Calculated properties

aqueous [CoF4]²⁻, tetrahedral, quartet | B3LYP-D4/C-PCM with no outer waters | bond length from Co to F 1.948 Å